First-principles data

Crystal; Symmetry; Functional; Spin-phonon shift at the Brillouin zone centre [cm-1]; min ω_opt(Γ) over both magnetic orders [cm-1]
Fe3O4; #76; r2SCAN+U; 19; 109
YNi2ScO6; R3; r2SCAN+U; 111; 172